Computed values

substitutional Ga on the Cu site in amorphous Cu50Ta50, site-averaged by PBEsol on r2SCAN geometries (remark: not checked against measurements; a learned potential made the glass; only 2 sites gave a value) => E_sub with μ_Ga and μ_Cu set to the bulk elements -0.57 eV
NiSi(010) slab with one Hf atom substituted at the Ni site 0.1 Å below its Ni/Si-terminated surface, indexed with b < a < c, Hf off-site after relaxation by RPBE on rescaled rev-vdW-DF2 geometries (remark: the same calculation in rev-vdW-DF2 missed its lab check on pure metals; metastable, as a structure with a displaced host atom lies lower) => E_sub (Hf from Hf(s), Ni to FM Ni(s)) 0.24 eV, E_segr from a like site at 5.0 Å depth to this site (negative if exothermic) -1.83 eV
substitutional Ge on the Ti site in amorphous Ru50Ti50, site-averaged by PBEsol on r2SCAN geometries (remark: not checked against measurements; a learned potential made the glass; only 1 site gave a value) => E_sub with μ_Ge and μ_Ti set to the bulk elements -0.10 eV
Pd in place of one Si atom 0.6 Å below the Ni-terminated δ-Ni2Si(100) surface, axes b < a < c by BEEF-vdW on rescaled rev-vdW-DF2 geometries (remark: the same calculation in rev-vdW-DF2 missed its lab check on pure metals; the clean slab may be magnetic) => substitutional energy of Pd at the Si site (μ_Pd and μ_Si from the pure solids) 2.05 eV
WSi2(112) (tetragonal, Si termination) with Pd on one top-plane Si site by RPBE on rescaled rev-vdW-DF2 geometries (remark: the same calculation in rev-vdW-DF2 missed its lab check on pure metals; metastable, as the impurity lies lower away from the site) => substitutional energy of Pd at the Si site (μ_Pd and μ_Si from the pure solids) -0.03 eV, E_segr from a like site at 4.4 Å depth to this site (negative if exothermic) -2.00 eV
Zn substituting for one Cu atom at a depth of 1.8 Å in Cu(100) by r2SCAN+rVV10 on rescaled rev-vdW-DF2 geometries (remark: the same calculation in rev-vdW-DF2 missed its lab check on pure metals) => substitutional energy of Zn at the Cu site (μ_Zn and μ_Cu from the pure solids) -0.23 eV, E_segr from a like site at 5.4 Å depth to this site (negative if exothermic) 0.04 eV
Rh substituting for one W atom at a depth of 1.5 Å in W(100) by BEEF-vdW on rescaled rev-vdW-DF2 geometries (remark: the same calculation in rev-vdW-DF2 missed its lab check on pure metals) => substitutional energy of Rh at the W site (μ_Rh and μ_W from the pure solids) 0.86 eV, E_segr from a like site at 4.6 Å depth to this site (negative if exothermic) 0.13 eV
TiSi(210) slab with one Ag atom substituted at the Si site 0.7 Å below its Si/Ti-terminated surface, a > c > b by RPBE on rescaled rev-vdW-DF2 geometries (remark: the same calculation in rev-vdW-DF2 missed its lab check on pure metals) => substitutional energy of Ag at the Si site (μ_Ag and μ_Si from the pure solids) 2.36 eV, E_segr from a like site at 5.0 Å depth to this site (negative if exothermic) -0.10 eV
substitutional Nb at a lattice site 4.0 Å below the stepped Mo(321) surface by rev-vdW-DF2 (remark: this method missed its lab check on pure metals) => substitutional energy of Nb at the Mo site (μ_Nb and μ_Mo from the pure solids) -0.37 eV
substitutional Sb on the W site in amorphous Ta40W35Si25, site-averaged by RPBE on r2SCAN geometries (remark: not checked against measurements; a learned potential made the glass; only 2 sites gave a value) => E_sub with μ_Sb and μ_W set to the bulk elements 1.52 eV
I in place of one Si atom 0.5 Å below the Si/Ti-terminated C54-TiSi2(131) surface, axes a < b < c, I relaxes off the site by RPBE on rescaled rev-vdW-DF2 geometries (remark: the same calculation in rev-vdW-DF2 missed its lab check on pure metals; metastable, as the impurity lies lower away from the site) => substitution energy of I for Si (I referenced to gas-phase HI minus ½ H2, Si to solid Si) 0.32 eV, E_segr from a like site at 4.6 Å depth to this site (negative if exothermic) -2.48 eV
TiN(100) surface with one top-plane N atom replaced by Ni, Ni does not stay on-site when relaxed by r2SCAN+rVV10 on rescaled rev-vdW-DF2 geometries (remark: the same calculation in rev-vdW-DF2 missed its lab check on pure metals) => substitution energy (Ni taken from ferromagnetic solid Ni, N returned to gaseous NH3 minus 3/2 H2) 3.06 eV, E_segr from a like site at 4.3 Å depth to this site (negative if exothermic) -1.74 eV
Rh substituting for one Ti atom at a depth of 2.2 Å in Ti(0001) by BEEF-vdW on rescaled rev-vdW-DF2 geometries (remark: the same calculation in rev-vdW-DF2 missed its lab check on pure metals; magnetic, but relaxed without spin) => substitutional energy of Rh at the Ti site (μ_Rh and μ_Ti from the pure solids) -0.91 eV, E_segr from a like site at 4.5 Å depth to this site (negative if exothermic) 0.11 eV
ZrSi2(021) slab with one S atom substituted at the Zr site 4.6 Å below its Si-terminated surface, c < a < b setting, S moves off the lattice site on relaxation by rev-vdW-DF2 (remark: this method missed its lab check on pure metals) => reaction energy for substituting S for Zr, consuming H2S(g) and releasing H2(g) and Zr(s) 3.85 eV
Mg in place of one Si atom 4.5 Å below the Mo/Si-terminated tetragonal MoSi2(110) surface by RPBE on rescaled rev-vdW-DF2 geometries (remark: the same calculation in rev-vdW-DF2 missed its lab check on pure metals) => substitutional energy of Mg at the Si site (μ_Mg and μ_Si from the pure solids) 1.51 eV
In substituted for one N atom 4.8 Å below the N-terminated ε-TaN(10-11) surface by RPBE on rescaled rev-vdW-DF2 geometries (remark: the same calculation in rev-vdW-DF2 missed its lab check on pure metals; metastable, as a structure with a displaced host atom lies over 1 eV lower) => E_subst(In_N), chemical potentials μ_In = μ(InH3, gas) − 3/2 μ(H2) and μ_N = μ(NH3, gas) − 3/2 μ(H2) 8.41 eV
P on W's site in amorphous Ta40W35Si25, mean over sites by PBEsol on r2SCAN geometries (remark: not checked against measurements; a learned potential made the glass; only 2 sites gave a value) => E_sub with μ_P and μ_W set to the bulk elements -0.65 eV
N in place of one Sc atom 4.8 Å below the Sc-terminated ScSi(010) surface, axes c < a < b, N relaxes off the site by BEEF-vdW on rescaled rev-vdW-DF2 geometries (remark: the same calculation in rev-vdW-DF2 missed its lab check on pure metals; run without spin, though it may be magnetic; metastable, as the impurity lies lower away from the site) => ΔE for host + NH3(g) → host with N in place of one Sc + 3/2 H2(g) + Sc(s) 3.76 eV
Ti substituting for one Ru atom at a depth of 2.3 Å in Ru(10-11) by RPBE on rescaled rev-vdW-DF2 geometries (remark: the same calculation in rev-vdW-DF2 missed its lab check on pure metals) => substitutional energy of Ti at the Ru site (μ_Ti and μ_Ru from the pure solids) -1.30 eV, E_segr from a like site at 4.4 Å depth to this site (negative if exothermic) -0.26 eV
Pd_Rh substitutional defect 3.3 Å beneath the Si-terminated MnP-type RhSi(011) surface, c > a > b cell setting by RPBE on rescaled rev-vdW-DF2 geometries (remark: the same calculation in rev-vdW-DF2 missed its lab check on pure metals) => substitutional energy of Pd at the Rh site (μ_Pd and μ_Rh from the pure solids) 0.42 eV
Mg in place of one Ti atom 1.1 Å below the Si/Ti-terminated Ti5Si3(0001) surface by r2SCAN+rVV10 on rescaled rev-vdW-DF2 geometries (remark: the same calculation in rev-vdW-DF2 missed its lab check on pure metals; the slab may have a lower magnetic state) => substitutional energy of Mg at the Ti site (μ_Mg and μ_Ti from the pure solids) 1.66 eV, E_segr from a like site at 3.8 Å depth to this site (negative if exothermic) -0.02 eV
single Sc-for-Ir substitution 0.3 Å under the mixed Al–Ir termination of IrAl(110) by r2SCAN+rVV10 on rescaled rev-vdW-DF2 geometries (remark: the same calculation in rev-vdW-DF2 missed its lab check on pure metals) => substitutional energy of Sc at the Ir site (μ_Sc and μ_Ir from the pure solids) -0.36 eV, E_segr from a like site at 4.4 Å depth to this site (negative if exothermic) -1.91 eV
Ir-substituted NiAl(100) (Al-terminated, one Al → Ir, site depth 5.7 Å) by r2SCAN+rVV10 on rescaled rev-vdW-DF2 geometries (remark: the same calculation in rev-vdW-DF2 missed its lab check on pure metals; the clean slab may be magnetic) => substitutional energy of Ir at the Al site (μ_Ir and μ_Al from the pure solids) 1.56 eV
Sc in place of one Al atom in the top plane of the Al-terminated Al3Ta(110) surface by BEEF-vdW on rescaled rev-vdW-DF2 geometries (remark: the same calculation in rev-vdW-DF2 missed its lab check on pure metals) => substitutional energy of Sc at the Al site (μ_Sc and μ_Al from the pure solids) 0.35 eV, E_segr from a like site at 5.3 Å depth to this site (negative if exothermic) -0.69 eV
substitutional Li on the Ta site in amorphous TaC, site-averaged by r2SCAN (remark: not checked against measurements; a learned potential made the glass) => E_sub with μ_Li and μ_Ta set to the bulk elements 1.47 eV
substitutional Bi on the Ru site in amorphous Ru80P20, site-averaged by r2SCAN (remark: not checked against measurements; a learned potential made the glass) => E_sub with μ_Bi and μ_Ru set to the bulk elements 1.56 eV
substitutional Ti on the Ta site in amorphous Ta39Al14N47, site-averaged by r2SCAN (remark: not checked against measurements; a learned potential made the glass) => E_sub with μ_Ti and μ_Ta set to the bulk elements -1.01 eV
single Ir-for-Pd substitution in the uppermost atomic plane of Pd(100) by BEEF-vdW on rescaled rev-vdW-DF2 geometries (remark: the same calculation in rev-vdW-DF2 missed its lab check on pure metals) => substitutional energy of Ir at the Pd site (μ_Ir and μ_Pd from the pure solids) 0.99 eV, E_segr from a like site at 3.9 Å depth to this site (negative if exothermic) 0.55 eV
Mg on Ta's site in amorphous Ta39Al14N47, mean over sites by RPBE on r2SCAN geometries (remark: not checked against measurements; a learned potential made the glass) => E_sub with μ_Mg and μ_Ta set to the bulk elements 0.42 eV
single H-for-Rh substitution 4.3 Å under the mixed Al–Rh termination of RhAl(110), including vacancy formation, with H sitting at the side of the vacancy by BEEF-vdW on rescaled rev-vdW-DF2 geometries (remark: the same calculation in rev-vdW-DF2 missed its lab check on pure metals) => ΔE_sub for H replacing Rh, gas-phase ½ H2 and solid Rh references 3.01 eV
TaSi2(10-12) slab with one Sc atom substituted at the Ta site 3.3 Å below its Si-terminated surface by r2SCAN+rVV10 on rescaled rev-vdW-DF2 geometries (remark: the same calculation in rev-vdW-DF2 missed its lab check on pure metals) => substitutional energy of Sc at the Ta site (μ_Sc and μ_Ta from the pure solids) 0.33 eV, E_segr from a like site at 4.2 Å depth to this site (negative if exothermic) -0.24 eV
Zr substituting for one Pt atom at a depth of 2.3 Å in Pt(111) by r2SCAN+rVV10 on rescaled rev-vdW-DF2 geometries (remark: the same calculation in rev-vdW-DF2 missed its lab check on pure metals) => substitutional energy of Zr at the Pt site (μ_Zr and μ_Pt from the pure solids) -5.16 eV, E_segr from a like site at 4.6 Å depth to this site (negative if exothermic) -0.50 eV